Relaxed structures from a DFT study of these cases:
- interstitial I in Ti2N (P42/mnm)
- a neutral N vacancy in Ti2N (P42/mnm)
- I trapped at a vacancy of N in Ti2N (P42/mnm)
- a neutral Ti vacancy in Ti2N (P42/mnm)
- I trapped at a vacancy of Ti in Ti2N (P42/mnm)
- I migration by the interstitial mechanism in Ti2N (P42/mnm)

They can include metastable forms, forms that only their symmetry keeps from distorting, and reference structures, such as a clean host or a free molecule. Many lattices were held, and may come from another functional. Learned potentials proposed many of the starting structures, and made any amorphous part.

A supercell (1 I, 32 N and 64 Ti atoms), relaxed in r2SCAN:
97
Lattice="0 9.8862 6.0565 9.8862 0 -6.0565 0 9.8862 -6.0565" pbc="T T T"
N 9.843 9.916 -12.064
Ti 8.921 10.983 -10.545
N 9.88 4.956 -9.078
Ti 8.386 8.455 -9.075
N 9.863 12.416 -9.062
Ti 8.898 5.994 -7.568
N 7.418 7.447 -7.553
Ti 5.927 8.864 -7.571
Ti 3.963 10.924 -7.57
Ti 8.958 11.032 -7.631
N 7.37 12.385 -7.559
Ti 8.835 15.866 -7.496
Ti 8.234 3.586 -6.065
N 9.836 4.927 -6.065
Ti 6.414 6.405 -6.05
N 4.97 9.873 -6.071
N 9.848 9.943 -6.086
Ti 1.535 11.249 -6.098
Ti 6.425 11.344 -6.053
Ti 6.458 16.275 -6.052
Ti 3.469 8.439 -6.035
Ti 8.41 8.454 -6.046
Ti 8.364 13.431 -6.043
Ti 8.829 5.956 -4.588
Ti 4.152 16.056 -4.56
N 7.325 2.49 -4.541
Ti 5.837 3.927 -4.546
Ti 3.926 5.967 -4.542
N 2.455 7.407 -4.543
N 7.413 7.429 -4.532
Ti 0.969 8.835 -4.533
Ti 5.946 8.861 -4.538
Ti 3.983 10.822 -4.545
Ti 8.884 10.945 -4.543
N 2.517 12.212 -4.536
N 7.395 12.364 -4.534
Ti 5.966 13.84 -4.546
Ti 8.9 15.868 -4.536
N 7.429 17.327 -4.536
I 2.112 14.821 -3.617
N 4.942 0.012 -3.025
Ti 6.388 1.466 -3.016
Ti 3.447 3.505 -3.02
Ti 8.216 3.603 -3.02
N 4.912 4.97 -3.012
Ti 1.473 6.397 -3.019
Ti 6.418 6.395 -3.024
Ti 3.454 8.413 -3.019
Ti 8.411 8.444 -3.023
N 0.005 9.81 -3.023
N 4.963 9.834 -3.014
N 9.839 9.971 -3.012
Ti 1.58 11.204 -3.018
Ti 6.393 11.359 -3.025
Ti 3.775 13.07 -2.965
Ti 8.396 13.397 -3.033
N 5.013 14.864 -3.025
Ti 6.468 16.295 -3.014
N 2.477 2.487 -1.505
Ti 0.968 3.921 -1.517
Ti 5.858 3.924 -1.486
Ti 3.935 5.976 -1.491
N 2.446 7.402 -1.488
N 7.408 7.442 -1.518
Ti 0.976 8.857 -1.497
Ti 5.938 8.858 -1.506
Ti 3.953 10.817 -1.481
Ti 8.898 10.966 -1.484
N 2.506 12.297 -1.52
N 7.383 12.36 -1.524
Ti 0.897 13.655 -1.528
Ti 5.946 13.84 -1.494
Ti 3.937 15.875 -1.528
N 2.457 17.38 -1.483
Ti 3.432 3.493 0.036
N 4.922 4.966 0.025
Ti 8.411 8.442 0.005
Ti 3.456 8.457 -0.011
N 4.964 9.87 0.031
Ti 1.493 11.332 0.033
Ti 6.404 11.341 0.004
Ti 3.448 13.377 -0.011
N 0.005 14.822 0.003
N 4.9 14.859 -0.013
Ti 1.454 16.291 -0.024
Ti 1.461 6.399 0.053
Ti 0.586 3.355 1.284
N 2.443 7.578 1.515
Ti 5.921 8.857 1.53
Ti 1.007 9.027 1.503
Ti 3.95 10.931 1.524
N 2.471 12.387 1.515
Ti 0.976 13.822 1.517
Ti 1.467 11.384 3.027
Ti 1.061 6.987 3.138
Ti 3.444 8.503 3.051
Ti 1.029 9.034 4.58

A supercell (1 I, 32 N and 64 Ti atoms), relaxed in r2SCAN:
97
Lattice="0 9.8862 6.0565 9.8862 0 -6.0565 0 9.8862 -6.0565" pbc="T T T"
Ti 8.881 10.904 -10.591
Ti 8.432 8.424 -9.081
N 9.879 9.883 -9.088
Ti 8.892 5.957 -7.573
N 7.439 7.435 -7.551
Ti 5.952 8.875 -7.58
Ti 3.942 10.9 -7.572
Ti 8.875 10.897 -7.58
N 7.387 12.336 -7.551
Ti 8.833 15.814 -7.55
Ti 8.309 3.509 -6.078
N 9.844 4.926 -6.053
Ti 6.399 6.415 -6.056
Ti 3.485 8.407 -6.055
N 4.963 9.86 -6.077
N 9.864 9.912 -6.077
Ti 1.484 11.307 -6.078
Ti 8.427 13.357 -6.056
N 4.983 14.846 -6.054
Ti 6.519 16.262 -6.079
Ti 8.441 18.307 -6.061
N 9.863 0.02 -6.035
Ti 8.424 8.424 -6.048
Ti 6.403 11.347 -6.048
Ti 3.474 13.361 -6.024
N 7.356 2.449 -4.553
Ti 3.929 5.944 -4.55
Ti 8.811 5.921 -4.558
Ti 6.015 13.851 -4.558
Ti 4.317 16.198 -4.634
N 7.471 17.323 -4.554
Ti 5.916 3.938 -4.545
N 2.465 7.4 -4.549
N 7.411 7.421 -4.54
Ti 0.998 8.857 -4.536
Ti 5.952 8.867 -4.547
Ti 3.941 10.784 -4.549
Ti 8.875 10.905 -4.547
N 2.498 12.196 -4.535
N 7.416 12.351 -4.54
Ti 8.911 15.833 -4.544
I 2.47 14.831 -3.784
N 4.948 0.002 -3.032
Ti 6.395 1.461 -3.024
Ti 3.472 3.484 -3.022
Ti 8.311 3.472 -3.023
N 0.014 4.937 -3.023
N 4.927 4.948 -3.023
N 9.723 4.915 -3.037
Ti 1.469 6.402 -3.021
Ti 6.385 6.415 -3.036
Ti 3.475 8.389 -3.027
Ti 8.432 8.419 -3.037
N 4.965 9.828 -3.018
N 9.863 9.944 -3.018
Ti 1.492 11.284 -3.014
Ti 6.395 11.353 -3.037
Ti 8.442 13.357 -3.036
N 5.104 14.857 -3.037
Ti 6.516 16.299 -3.023
Ti 3.837 12.983 -2.939
N 2.481 2.487 -1.499
Ti 0.985 3.922 -1.499
Ti 5.935 3.928 -1.517
Ti 3.955 5.964 -1.499
N 2.459 7.399 -1.499
N 7.434 7.437 -1.536
Ti 0.998 8.872 -1.515
Ti 5.948 8.859 -1.511
Ti 3.905 10.782 -1.493
Ti 8.878 10.913 -1.511
N 2.487 12.317 -1.518
N 7.393 12.335 -1.537
Ti 1.001 13.825 -1.548
Ti 5.993 13.841 -1.494
Ti 3.939 15.832 -1.549
N 2.453 17.342 -1.518
Ti 1.467 6.411 0.033
Ti 3.456 8.467 -0.022
N 4.965 9.866 0.021
Ti 1.456 11.364 0.001
Ti 6.387 11.35 -0.004
Ti 3.491 13.344 -0.016
N 0.015 14.818 -0.016
N 4.926 14.84 -0.017
Ti 1.449 16.314 -0.016
Ti 0.625 3.575 1.424
N 2.442 7.577 1.522
Ti 5.947 8.867 1.522
Ti 1 8.989 1.508
Ti 3.943 10.915 1.521
N 2.476 12.372 1.507
Ti 1.012 13.827 1.506
Ti 3.448 8.488 3.043
Ti 1.466 11.384 3.029
Ti 1.1 6.79 3.119
Ti 1.038 8.992 4.563

A supercell (1 I, 32 N and 64 Ti atoms), relaxed in r2SCAN:
97
Lattice="0 9.8862 6.0565 9.8862 0 -6.0565 0 9.8862 -6.0565" pbc="T T T"
Ti 8.907 10.917 -10.601
Ti 8.419 8.443 -9.094
N 4.957 9.897 -9.08
N 9.878 9.897 -9.084
Ti 6.436 11.329 -9.095
Ti 8.938 5.959 -7.582
N 7.493 7.437 -7.564
Ti 5.966 8.869 -7.571
Ti 8.898 10.924 -7.58
Ti 4.061 10.997 -7.571
N 7.37 12.35 -7.563
Ti 8.815 15.823 -7.568
Ti 8.397 3.481 -6.064
Ti 3.382 8.6 -6.059
N 4.978 9.9 -6.068
N 9.864 9.923 -6.086
Ti 1.569 11.227 -6.113
N 9.835 14.797 -6.075
N 5 4.959 -6.031
Ti 6.592 6.324 -6.032
Ti 8.443 8.426 -6.044
Ti 6.441 11.335 -6.048
Ti 3.464 13.392 -6.027
Ti 8.323 13.397 -6.035
N 7.397 2.447 -4.565
Ti 8.8 5.901 -4.591
Ti 3.978 6.011 -4.562
Ti 5.909 8.839 -4.559
N 2.465 12.335 -4.553
Ti 5.943 13.815 -4.565
N 7.428 17.315 -4.554
Ti 5.929 3.917 -4.528
N 2.48 7.428 -4.537
N 7.411 7.436 -4.526
Ti 0.961 8.83 -4.531
Ti 3.967 10.89 -4.521
Ti 8.901 10.937 -4.542
N 7.395 12.345 -4.52
Ti 3.942 15.883 -4.49
Ti 8.913 15.856 -4.541
Ti 3.657 13.156 -3.058
Ti 3.458 3.516 -3.046
Ti 8.32 3.473 -3.036
N 9.755 4.89 -3.039
N 4.931 4.959 -3.032
Ti 1.488 6.38 -3.028
Ti 6.39 6.409 -3.014
Ti 3.451 8.431 -3.02
Ti 8.371 8.439 -3.037
N 4.956 9.858 -3.03
N 9.852 9.933 -3.036
Ti 1.509 11.289 -3.043
Ti 6.407 11.342 -3.018
Ti 8.407 13.385 -3.027
N 5.093 14.85 -3.03
Ti 6.566 16.248 -3.044
I 2.477 15.209 -2.107
N 2.514 2.547 -1.508
Ti 0.985 3.897 -1.514
Ti 5.912 3.938 -1.508
Ti 3.946 5.971 -1.509
N 2.469 7.411 -1.514
N 7.393 7.423 -1.516
Ti 0.999 8.87 -1.528
Ti 5.923 8.867 -1.509
Ti 3.947 10.86 -1.506
Ti 8.881 10.919 -1.512
N 2.485 12.288 -1.519
N 7.408 12.354 -1.52
Ti 0.708 13.541 -1.472
Ti 5.974 13.822 -1.494
N 2.495 19.676 -1.505
Ti 4.512 16.297 -1.383
N 0.006 4.907 -0.009
N 4.914 4.972 0.023
Ti 1.461 6.399 -0.017
Ti 6.399 6.407 0.002
Ti 3.463 8.431 -0.01
Ti 8.352 8.452 0.003
N 4.955 9.87 0.013
N 9.858 9.886 0.007
Ti 1.506 11.318 0.008
Ti 6.425 11.324 -0.008
Ti 3.474 13.394 -0.02
Ti 1.433 16.275 0.079
Ti 0.968 3.911 1.526
N 2.454 7.481 1.509
Ti 5.91 8.844 1.53
Ti 1.034 9.008 1.466
Ti 3.971 10.933 1.489
N 2.474 12.37 1.514
Ti 0.973 13.792 1.504
Ti 0.92 6.779 2.728
N 0.016 14.806 3.025
Ti 3.358 8.612 3.055
Ti 1.567 11.257 3.087
Ti 0.828 8.806 4.55

A supercell (1 I, 32 N and 64 Ti atoms), relaxed in r2SCAN:
97
Lattice="0 9.8862 6.0565 9.8862 0 -6.0565 0 9.8862 -6.0565" pbc="T T T"
Ti 8.964 11.017 -10.537
Ti 8.414 8.437 -9.089
N 9.878 12.419 -9.113
Ti 8.898 5.965 -7.578
N 7.446 7.447 -7.57
Ti 5.915 8.843 -7.581
Ti 3.923 10.878 -7.574
Ti 8.93 10.979 -7.62
N 7.327 12.353 -7.57
Ti 8.711 15.739 -7.507
Ti 8.393 3.514 -6.065
Ti 6.486 6.382 -6.053
N 4.966 9.864 -6.078
N 9.853 9.907 -6.095
Ti 6.393 11.333 -6.057
Ti 8.542 18.241 -6.116
Ti 3.491 8.431 -5.989
Ti 8.441 8.416 -6.05
Ti 3.467 13.367 -6.038
Ti 8.26 13.404 -6.028
N 9.807 14.776 -6.045
Ti 6.386 16.301 -6.034
Ti 5.877 3.925 -4.557
Ti 8.811 5.942 -4.643
Ti 3.902 5.952 -4.582
Ti 1.043 8.898 -4.551
Ti 3.944 10.81 -4.562
Ti 8.879 10.921 -4.555
Ti 5.959 13.834 -4.552
N 7.444 17.337 -4.567
N 7.377 2.485 -4.548
N 2.441 7.387 -4.547
N 7.421 7.445 -4.517
Ti 5.956 8.864 -4.542
N 2.515 12.332 -4.513
N 7.38 12.333 -4.518
Ti 8.858 15.828 -4.508
Ti 3.926 15.851 -4.509
Ti 3.738 13.117 -3.06
Ti 6.381 1.458 -3.036
Ti 3.465 3.486 -3.03
Ti 8.226 3.582 -3.037
N 0.003 4.939 -3.026
N 4.909 4.96 -3.041
Ti 1.464 6.407 -3.029
Ti 6.39 6.396 -3.04
Ti 3.483 8.396 -3.033
Ti 8.479 8.376 -2.979
N 0.016 9.815 -3.027
N 4.971 9.841 -3.031
N 9.873 9.966 -3.033
Ti 1.588 11.219 -3.03
Ti 6.385 11.364 -3.02
Ti 8.417 13.366 -3.016
N 5.03 14.859 -3.03
Ti 6.496 16.286 -3.034
N 4.944 19.767 -3.027
I 2.152 14.971 -2.292
N 2.489 2.498 -1.507
Ti 0.997 3.944 -1.513
Ti 5.866 3.934 -1.504
Ti 3.916 5.94 -1.512
N 2.468 7.404 -1.515
N 7.328 7.397 -1.513
Ti 0.995 8.852 -1.524
Ti 5.978 8.886 -1.514
Ti 3.981 10.821 -1.505
Ti 8.885 10.921 -1.501
N 2.529 12.231 -1.509
N 7.407 12.351 -1.513
Ti 5.992 13.836 -1.507
Ti 4.254 16.077 -1.47
N 0.051 17.314 -1.49
Ti 0.622 13.26 -1.316
N 0.009 0.058 0.026
Ti 1.484 1.51 -0.007
N 0.014 4.927 -0.006
N 4.906 4.962 0.023
Ti 1.454 6.401 0.001
Ti 3.508 8.412 -0.023
N 4.985 9.873 0.015
Ti 1.519 11.271 0.047
Ti 6.415 11.352 0.005
Ti 3.466 13.358 -0.023
N 4.95 14.839 -0.013
Ti 1.304 16.353 -0.034
N 2.464 7.481 1.456
Ti 5.955 8.868 1.52
Ti 1.086 9.068 1.483
Ti 3.95 10.892 1.519
N 2.486 12.374 1.508
Ti 0.987 13.823 1.519
Ti 0.931 3.83 1.568
Ti 0.963 6.974 2.79
Ti 3.459 8.479 2.958
Ti 1.45 11.434 3.029
Ti 1.127 9.074 4.546

A supercell (1 I, 31 N and 64 Ti atoms), relaxed in r2SCAN:
96
Lattice="0 9.8862 6.0565 9.8862 0 -6.0565 0 9.8862 -6.0565" pbc="T T T"
Ti 8.761 11.013 -10.272
Ti 8.406 8.406 -9.052
Ti 8.887 5.951 -7.559
N 7.413 7.412 -7.56
Ti 5.951 8.887 -7.559
Ti 3.963 10.907 -7.565
N 7.395 12.378 -7.55
Ti 8.865 15.809 -7.565
Ti 8.86 10.912 -7.526
Ti 8.432 3.476 -6.056
N 4.944 4.943 -6.056
N 9.884 4.944 -6.056
Ti 6.408 6.407 -6.056
Ti 3.477 8.431 -6.056
Ti 8.414 8.413 -6.056
I 0.001 9.884 -6.056
N 4.944 9.883 -6.056
Ti 6.399 11.361 -6.056
Ti 8.412 13.374 -6.056
Ti 8.198 18.083 -6.056
Ti 8.887 5.951 -4.553
N 7.413 7.412 -4.552
Ti 5.952 8.887 -4.553
Ti 8.86 10.912 -4.586
N 7.395 12.378 -4.562
N 7.365 2.521 -4.544
Ti 5.939 3.948 -4.541
Ti 3.949 5.938 -4.541
N 2.522 7.365 -4.544
Ti 3.963 10.908 -4.547
N 2.526 12.412 -4.471
Ti 5.945 13.828 -4.533
Ti 3.942 15.83 -4.533
Ti 8.865 15.81 -4.547
N 7.361 17.246 -4.47
Ti 1.126 8.759 -4.214
Ti 3.49 3.489 -3.059
Ti 6.397 6.396 -3.059
Ti 8.407 8.405 -3.06
Ti 6.372 11.377 -3.06
Ti 8.396 13.401 -3.06
Ti 1.491 16.258 -3.06
Ti 3.516 18.281 -3.061
N 4.944 0 -3.028
Ti 6.372 1.49 -2.995
Ti 8.396 3.515 -2.995
N 0.001 4.943 -3.028
N 4.944 4.943 -3.028
Ti 1.491 6.371 -2.995
Ti 3.515 8.395 -2.995
N 4.944 9.886 -3.028
Ti 1.481 11.366 -2.996
Ti 3.49 13.376 -2.996
N 4.944 14.829 -3.027
Ti 6.397 16.282 -2.996
N 0 9.886 -2.916
Ti 8.76 11.012 -1.84
N 2.526 2.525 -1.584
N 7.361 7.36 -1.585
Ti 5.945 3.942 -1.522
Ti 1.022 3.963 -1.509
Ti 3.942 5.944 -1.522
N 2.493 7.394 -1.494
Ti 1.027 8.86 -1.469
Ti 5.925 8.865 -1.509
Ti 3.936 10.885 -1.502
N 2.474 12.36 -1.503
N 7.365 12.408 -1.511
Ti 1 13.821 -1.502
Ti 5.938 13.834 -1.514
Ti 3.949 15.824 -1.514
N 2.522 17.251 -1.512
Ti 1.688 1.688 0.001
Ti 3.517 3.516 0.001
N 4.943 4.943 0
Ti 1.475 6.398 0.001
Ti 6.37 6.369 0.001
Ti 3.489 8.411 0
N 0 9.886 0
N 4.943 9.889 0.001
Ti 6.41 11.341 0.001
Ti 1.473 11.359 0
Ti 3.479 13.365 0
N 0.003 14.829 0.001
Ti 1.456 16.295 0.001
Ti 1.022 3.963 1.51
N 2.492 7.394 1.495
Ti 1.027 8.86 1.47
Ti 5.924 8.864 1.51
Ti 3.936 10.885 1.503
N 2.474 12.36 1.504
Ti 1 13.821 1.503
N 0 9.886 2.918
N 0 4.943 3.029
Ti 1.48 11.367 2.997
Ti 1.128 8.761 4.214

A supercell (1 I, 31 N and 64 Ti atoms), relaxed in r2SCAN:
96
Lattice="0 9.8862 6.0565 9.8862 0 -6.0565 0 9.8862 -6.0565" pbc="T T T"
Ti 8.876 10.943 -10.53
N 9.875 4.976 -9.098
Ti 8.404 8.44 -9.101
N 4.94 9.91 -9.057
Ti 6.427 11.333 -9.088
Ti 8.441 13.32 -9.087
Ti 8.883 5.956 -7.571
N 7.424 7.419 -7.572
Ti 5.983 8.896 -7.553
Ti 3.948 10.907 -7.572
Ti 8.881 10.881 -7.568
N 7.406 12.336 -7.57
Ti 8.68 15.616 -7.6
Ti 8.435 3.471 -6.059
Ti 3.569 8.384 -6.054
Ti 8.429 8.417 -6.053
N 4.954 9.902 -6.059
Ti 6.412 11.355 -6.051
N 4.937 14.813 -6.061
N 9.87 14.762 -6.06
N 4.998 4.92 -6.048
N 9.881 4.954 -6.048
Ti 6.433 6.416 -6.05
Ti 8.424 13.315 -6.048
N 7.401 2.471 -4.553
N 2.528 7.391 -4.562
Ti 3.937 10.899 -4.553
Ti 8.87 15.846 -4.56
Ti 5.971 3.933 -4.542
Ti 8.877 5.945 -4.529
Ti 4.027 5.96 -4.523
N 7.439 7.432 -4.523
Ti 1.039 8.878 -4.482
Ti 5.966 8.892 -4.545
Ti 8.87 10.883 -4.548
N 7.404 12.345 -4.53
N 2.468 12.364 -4.543
Ti 5.95 13.807 -4.548
Ti 3.928 15.808 -4.548
N 7.347 17.301 -4.513
Ti 3.577 18.241 -3.068
Ti 3.487 3.494 -3.033
N 4.968 4.92 -3.009
Ti 1.476 6.42 -3.044
Ti 6.393 6.409 -3.05
Ti 3.466 8.423 -3.027
Ti 8.427 8.433 -2.992
N -0.001 9.885 -3.006
N 4.916 9.906 -3.05
Ti 6.423 11.333 -3.018
Ti 1.452 11.352 -3.047
Ti 3.479 13.357 -3.025
Ti 8.428 13.364 -3.027
N -0.001 14.831 -3.02
N 4.965 14.792 -3.044
Ti 1.479 16.318 -3.005
Ti 6.407 16.279 -3.009
Ti 8.911 10.947 -1.554
N 2.478 2.528 -1.518
Ti 5.965 3.937 -1.505
Ti 1.019 3.993 -1.518
Ti 3.92 5.942 -1.513
N 2.459 7.406 -1.517
N 7.261 7.426 -1.519
Ti 1.005 8.881 -1.518
Ti 5.814 8.855 -1.532
Ti 3.921 10.898 -1.52
N 7.423 12.35 -1.509
N 2.476 12.364 -1.516
Ti 0.99 13.784 -1.527
Ti 5.971 13.807 -1.512
Ti 4.029 15.805 -1.516
N 2.622 17.255 -1.517
I 0.032 17.664 -0.648
Ti 1.434 1.508 -0.001
Ti 3.474 3.48 0.003
Ti 1.462 6.412 0.002
Ti 6.353 6.411 0.019
Ti 3.446 8.416 -0.008
N 0.004 9.884 0.001
N 4.877 9.917 0.009
Ti 6.41 11.347 -0.001
Ti 1.46 11.36 -0.014
Ti 3.477 13.378 -0.006
Ti 7.876 8.807 0.123
Ti 1.774 16.012 0.054
Ti 1.021 3.962 1.523
N 2.471 7.395 1.512
Ti 5.798 8.828 1.541
Ti 1.032 8.901 1.503
Ti 3.891 10.877 1.534
N 2.487 12.385 1.491
Ti 0.994 13.814 1.527
N 0.026 9.94 3
Ti 1.385 11.532 3.012
Ti 1.575 9.302 4.251

A supercell (1 I, 32 N and 63 Ti atoms), relaxed in r2SCAN:
96
Lattice="0 9.8862 6.0565 9.8862 0 -6.0565 0 9.8862 -6.0565" pbc="T T T"
Ti 8.714 10.714 -10.587
Ti 8.433 8.366 -9.067
Ti 8.448 13.329 -9.094
Ti 8.87 5.93 -7.578
N 7.411 7.411 -7.561
Ti 5.954 8.894 -7.569
Ti 3.941 10.906 -7.58
Ti 8.871 10.868 -7.587
N 7.421 12.343 -7.573
Ti 8.852 15.783 -7.573
Ti 8.36 3.519 -6.057
N 4.948 4.946 -6.057
Ti 6.404 6.421 -6.057
Ti 3.509 8.359 -6.057
Ti 8.438 8.416 -6.057
N 4.909 9.879 -6.057
Ti 6.39 11.356 -6.057
Ti 3.524 13.334 -6.058
Ti 8.442 13.329 -6.057
N 4.932 14.813 -6.057
N 9.882 14.81 -6.057
Ti 8.323 18.13 -6.057
N 9.716 19.413 -6.057
Ti 5.979 3.956 -4.554
Ti 3.939 5.947 -4.553
N 7.411 7.411 -4.553
Ti 0.994 8.842 -4.559
N 7.41 2.455 -4.546
Ti 8.87 5.931 -4.536
N 2.474 7.402 -4.549
Ti 5.954 8.894 -4.545
Ti 3.941 10.906 -4.534
Ti 8.87 10.868 -4.527
N 7.421 12.343 -4.541
Ti 5.987 13.833 -4.536
Ti 3.919 15.832 -4.538
Ti 8.852 15.783 -4.541
N 7.369 17.24 -4.506
N 2.661 12.467 -4.412
Ti 3.54 3.498 -3.13
N 0.009 9.888 -3.066
N 4.933 0.005 -3.026
Ti 6.385 1.48 -3.024
N 0.013 4.937 -3.027
N 4.96 4.958 -3.026
Ti 1.454 6.432 -3.034
Ti 6.387 6.415 -3.049
Ti 3.478 8.415 -3.043
Ti 8.434 8.366 -3.047
N 4.933 9.891 -3.032
Ti 1.472 11.396 -3.038
Ti 6.385 11.366 -3.034
Ti 8.448 13.329 -3.02
N 0.013 14.823 -3.03
N 4.959 14.844 -3.031
Ti 6.387 16.302 -3.009
Ti 3.478 18.301 -3.014
Ti 3.54 13.384 -2.928
N 2.66 2.58 -1.646
N 7.369 7.354 -1.552
Ti 5.987 3.946 -1.521
Ti 1.141 4.07 -1.536
Ti 3.919 5.946 -1.52
N 2.473 7.436 -1.523
Ti 1.018 8.908 -1.526
Ti 5.95 8.884 -1.52
Ti 8.716 10.714 -1.527
Ti 3.919 10.87 -1.505
N 7.41 12.342 -1.512
N 2.469 12.352 -1.499
Ti 1.015 13.828 -1.518
Ti 5.978 13.843 -1.503
Ti 3.939 15.833 -1.504
N 2.474 17.289 -1.508
I 0.673 1.943 0.001
N 0.01 4.999 0
Ti 6.358 6.386 -0.001
Ti 1.453 6.46 0
Ti 3.484 8.414 0
N 0.001 9.886 0
N 4.938 9.875 0
Ti 1.45 11.358 0
Ti 6.347 11.384 0
Ti 3.497 13.351 0
Ti 1.468 16.266 -0.001
Ti 1.141 4.071 1.536
N 2.473 7.436 1.522
Ti 1.018 8.908 1.526
Ti 5.95 8.884 1.519
Ti 3.919 10.87 1.504
N 2.47 12.353 1.499
Ti 1.015 13.828 1.517
Ti 1.453 6.433 3.034
Ti 1.471 11.395 3.038
N 0.009 9.888 3.065
Ti 0.994 8.843 4.558

A supercell (1 I, 32 N and 63 Ti atoms), relaxed in r2SCAN:
96
Lattice="0 9.8862 6.0565 9.8862 0 -6.0565 0 9.8862 -6.0565" pbc="T T T"
Ti 8.807 10.874 -10.425
N 9.881 4.953 -9.087
Ti 8.48 8.37 -9.098
Ti 8.439 13.321 -9.08
N 9.876 14.822 -9.082
Ti 8.856 5.938 -7.569
N 7.415 7.421 -7.569
Ti 5.986 8.917 -7.578
Ti 8.838 10.865 -7.557
N 7.396 12.356 -7.557
Ti 8.822 15.771 -7.569
Ti 3.789 10.783 -7.521
Ti 8.423 3.472 -6.079
N 9.872 4.961 -6.057
Ti 3.569 8.296 -6.059
Ti 8.449 8.383 -6.063
N 2.332 9.859 -6.052
N 4.997 9.857 -6.052
Ti 3.516 13.347 -6.062
N 4.954 14.829 -6.059
N 9.872 14.792 -6.054
N 4.919 4.967 -6.033
Ti 6.382 6.447 -6.045
Ti 6.356 11.392 -6.046
Ti 8.436 13.309 -6.041
Ti 8.595 18.08 -5.966
N 7.39 2.49 -4.56
N 2.477 7.388 -4.553
Ti 3.8 10.784 -4.597
Ti 8.87 10.825 -4.578
Ti 3.913 15.794 -4.555
Ti 5.97 3.979 -4.533
Ti 3.894 5.898 -4.527
Ti 8.857 5.93 -4.537
N 7.439 7.429 -4.53
Ti 5.998 8.918 -4.513
Ti 1.165 8.974 -4.537
N 7.423 12.32 -4.502
N 2.459 12.384 -4.535
Ti 5.992 13.859 -4.546
Ti 8.806 15.735 -4.539
N 7.408 17.274 -4.518
Ti 3.544 18.248 -3.068
N 4.932 0.009 -3.018
Ti 6.362 1.503 -3.021
Ti 3.512 3.436 -3.028
N 4.945 4.946 -3.02
Ti 6.397 6.444 -3.025
Ti 1.419 6.458 -3.036
Ti 3.519 8.37 -3.009
Ti 8.514 8.384 -3.026
N 0.017 9.87 -2.993
N 4.915 9.896 -3.043
Ti 1.399 11.412 -3.018
Ti 6.335 11.413 -2.998
Ti 3.501 13.329 -3.033
Ti 8.427 13.342 -3.001
N 4.922 14.842 -3.049
Ti 6.372 16.33 -3.015
N 2.432 2.499 -1.525
Ti 5.995 3.983 -1.51
Ti 1.064 4.062 -1.526
Ti 3.914 5.917 -1.518
N 2.473 7.405 -1.519
N 7.437 7.457 -1.496
Ti 1.047 8.911 -1.517
Ti 5.928 8.883 -1.517
Ti 3.89 10.846 -1.516
N 2.473 12.363 -1.516
N 7.267 12.528 -1.543
Ti 1.025 13.848 -1.513
Ti 5.9 13.934 -1.511
Ti 3.882 15.788 -1.518
N 2.481 17.268 -1.52
I 8.926 10.569 -0.953
Ti 1.377 1.662 0.02
Ti 1.449 6.434 -0.014
Ti 6.378 6.442 0
Ti 3.529 8.383 -0.014
N 0.005 9.877 -0.021
N 4.947 9.897 0.003
Ti 1.444 11.379 -0.016
Ti 6.323 11.446 -0.022
Ti 3.5 13.328 0.006
Ti 1.383 16.332 -0.002
Ti 1.098 8.876 1.403
Ti 1.035 4.015 1.507
N 2.498 7.382 1.501
Ti 5.974 8.903 1.511
Ti 3.9 10.845 1.511
N 2.466 12.348 1.514
Ti 1.023 13.843 1.525
N 0.132 9.783 2.839
Ti 1.433 6.429 3.018
Ti 1.406 11.384 2.996
Ti 1.195 8.95 4.513
